At the ωB97M-V//ωB97X-D3(BJ) (ωB97X-V for some structures) level, the pre-reactive complex in the gas-phase reaction of Ru(C<sub>6</sub>H<sub>6</sub>) with Si(OH)(NH<sub>2</sub>)<sub>3</sub> to give RuH(OSi(NH<sub>2</sub>)<sub>3</sub>)(C<sub>6</sub>H<sub>6</sub>) (triplet; second reactant: a molecular model of a silanol on nitride; surface modeled: silicon nitride) (remark: not checked against measurements) shows a ΔH(298 K) relative to separated reactants of -112.7 kJ/mol.
At the HSE06 (relaxed in HSE06) level, O_i defect in amorphous In-Ga oxide, cation ratio In:Ga = 1:1 (at a site where it rests at charge 0 as a peroxide ion, with O bonded to Ga at 1.93 Å, Ga at 1.94 Å, and O bonded to Ga at 1.98 Å, In at 2.15 Å, Fermi level at the conduction band minimum, against ½O2) (remark: a learned potential made the glass; not checked against measurements, and a related check on crystals missed; one site in one model) shows an E^f (q = 0) of 1.23 eV.
According to PBE0-D3(BJ)/SMD//B3LYP-D4, the aqueous cleavage of the Si-N bond of Si(OH)-NH at a corner of the cage Si4(NH)6, whose other corners bear H (a cluster model of silicon nitride) by HF2⁻ (3 further explicit waters, etchant at 1 mol/L, direct path with no adduct) (remark: this method missed its lab check; ωB97M-V's Si-N barriers are far below those from measured etch rates) has an overall free-energy barrier ΔG‡ (25 °C, largest climb from the reactants or any earlier minimum) of 35.8 kJ/mol and a per-bond log10 TST rate (rate in s⁻¹) for 1 M etchant at T = 25 °C of 6.5.
According to ωB97M-V//PBE0-D3(BJ), the gas-phase reaction HfH(NMe2)3 → HfH(NMe2)2 + NMe2 (remark: not checked against measurements) has a bond dissociation enthalpy, ΔH_298 of 413.6 kJ/mol, a ΔG<sub>r</sub> at 298 K and 1 bar of 355 kJ/mol, a ΔG<sub>r</sub> at 500 K and 1 bar of 314 kJ/mol and a ΔG<sub>r</sub> at 700 K and 1 bar of 274 kJ/mol.
At the HSE06+rVV10 on r²SCAN+rVV10 geometries level, one Au atom on free-standing monolayer 1H-MoS2 with one S vacancy in the upper face (remark: not checked against measurements) shows a through-layer migration barrier for an atom landing on the upper face, relative to its landing site of 5.73 eV and a permeation barrier through the sheet from the lower side, relative to the adsorption site where the atom lands of 3.59 eV.
At the r²SCAN+rVV10 level, the band of the bend of OH bonded to two Hf (the higher in wavenumber of 2 such; 2 modes per cell) at the reacting site before the step O-H* + MoO2Cl2 → O-MoO2Cl* + HCl on hydroxylated monoclinic HfO2(-111), with 2.3 terminal OH and 2.3 bridging OH per nm² (1.3 nm² cell) (remark: such values missed their lab check in r2SCAN+rVV10) shows an intensity-weighted band center in the harmonic approximation of 1084 cm^-1 and an ω<sub>harm</sub> (D in place of H) of 786 cm^-1.
At the DD-PBE0 level, N on O's site in amorphous In-Ga-Zn oxide (In:Ga:Zn = 4:1:1) (at an O site originally bonded to Ga at 1.98 Å, Zn at 2.05 Å, In at 2.11 Å, In at 2.21 Å) (remark: a learned potential made the glass; not checked against measurements, and a related check on crystals missed; one site in one model; may include the glass's own relaxation; includes a lasting rearrangement of the glass) shows a transition level (−/+) below E<sub>c</sub> of 0.86 eV and a transition level (−/+) above E<sub>v</sub> of 2.18 eV.
According to one-shot HSE06 on r²SCAN+rVV10 orbitals and geometries, a free-standing wurtzite (P6_3mc) ZnO(11-20) slab with 10 cation layers (HCl uptake: 1 per 29 Å² per face) (remark: not checked against measurements; sensitive to the arrangement of H) has an ionisation potential shift relative to the clean slab (measured from the bulk valence band maximum, averaged over the two faces) of 0.91 eV.
According to LAK on r²SCAN geometries, a Ga atom (bonded to 4 O; 3.65 Å from the defect) at interstitial H (charge +1; as a hydroxyl; nearest metals Ga at 2.4 Å, Ga at 2.5 Å, Ga at 3.0 Å, Ga at 3.3 Å and Ga at 3.4 Å) in amorphous Ga2O3 (remark: such values missed their lab check; a learned potential made the glass) has a ⁷¹Ga C_Q of 20.8 MHz.
At the ωB97M-V/SMD//B3LYP-D4 with no outer waters level, the reaction [Ni(H<sub>2</sub>O)<sub>6</sub>]²⁺ + C<sub>2</sub>H<sub>3</sub>O<sub>3</sub>⁻ ⇌ [Ni(C<sub>2</sub>H<sub>3</sub>O<sub>3</sub>)(H<sub>2</sub>O)<sub>4</sub>]⁺ + 2 H<sub>2</sub>O in aqueous solution (ligand, in any protonation state: glycolate) (remark: this method missed its lab check; the method's mean absolute error on like measurements is 8.1 log units) shows a common logarithm of the equilibrium binding constant at 25 °C of 7.2 and a standard molar Gibbs energy of reaction at 25 °C of -41.1 kJ/mol.
At the transition-state theory on r²SCAN+rVV10 level, the reaction Hf(NMe2)4 → C8H23HfN4* + H* (by C-H scission; Hf(NMe2)4 = tetrakis(dimethylamido)hafnium) at a full inhibitor layer of aniline (bound by aniline → C6H6N* + ½ H2; 2.0 per nm²), less one molecule per cell, on clean tungsten (110) surface (1.48 nm² supercell, gas pressure 10 Pa) (remark: not checked against measurements; an unconfirmed saddle; with estimated vibrations) shows an activation energy for reaction out of the adsorbed state from the Arrhenius equation at 250 °C of 0.40 eV, a log10 of the prefactor of the reaction from the adsorbed state in s⁻¹ at 250 °C of 13.1, a log k (base 10, k in s⁻¹) for the surface reaction from the adsorbed state at 250 °C of 9.2, a base-10 logarithm of the reverse rate coefficient in s⁻¹ at 250 °C of -3.9 and a log10 γ (γ = reaction probability per collision) at 250 °C of 0.0.
According to rev-vdW-DF2, Si<sub>2</sub>H<sub>6</sub> adsorbate on TaSi<sub>2</sub>(10-12), Si-terminated (remark: an adsorbate has partly split) has a minimum bond length from adsorbed-species silicon to surface tantalum of 2.59 Å, a shortest bond between an Si atom of the adsorbate and an Si atom of the surface of 2.45 Å, a minimum bond length from adsorbed-species hydrogen to surface tantalum of 1.94 Å, a minimum bond length from adsorbed-species hydrogen to surface silicon of 1.66 Å, a longest Si-H bond length in the adsorbate of 1.76 Å and an intramolecular Si–Si bond length of the adsorbed species of 2.86 Å.